Calculated properties

formula, system, functional, remark, result
an O vacancy with added F near the interface of Al2O3 on Ga-terminated GaAs(001), "0.1 Å into the amorphous Al2O3 from interface 1, the upper cation-terminated (001) face of GaAs against Al2O3", r²SCAN, one site in one model; includes a wider rearrangement of the stack; a lower structure may be missing; not checked against measurements, "Eb vs. free F atom (EF = EV of GaAs, positive when bound) 4.24 eV; F binding energy Eb (free-atom reference, positive if bound, EF at GaAs midgap) 4.66 eV; binding energy with respect to free atomic fluorine for a Fermi level at the GaAs conduction-band edge (positive means favourable) 5.09 eV"
near-interface N_O with added F in a-SiO₂/a-InGaZnO₄ (model 2), 1.5 Å into the amorphous InGaZnO4 from interface 1, HSE, one site in one model; not checked against measurements, "Eb(F) at constant q = -1 (vs. free F atom, Eb > 0 means bound) 4.03 eV; binding energy of F relative to a free F atom (positive if bound), Fermi level at the CBM of amorphous InGaZnO₄ 3.88 eV"